Computed values

PBEsol+D3(BJ) run on InGa2Al3P6 (P3m1), neutral In vacancy, 48-atom cell (remark: doubtful) finished: net spin moment of the cell = 0.969 μB
r2SCAN+D3(BJ) run on trigonal ZrTiSn2Se8 (zirconium titanium tin selenide) (P3m1), neutral V_Se (site 8 of 8), 48-atom supercell (remark: doubtful: the moment doesn't fit the electron count, so bands are partly filled on this k-mesh) finished: net spin moment of the cell = 1.351 μB, largest spin moment on one atom = 0.194 μB
PBEsol run on orthorhombic Mg2Zn5O7 (magnesium zinc oxide) (Imm2), Cu_Zn (site 1 of 3), 1 of 10 replaced finished: net spin moment of the cell = 1 μB, largest spin moment on one atom = 0.555 μB
r2SCAN+rVV10 run on tetragonal CdZn4O5 (cadmium zinc oxide) (I-4m2), Cu_Cd, 1 of 5 replaced finished: net spin moment of the cell = 1 μB, largest spin moment on one atom = 0.600 μB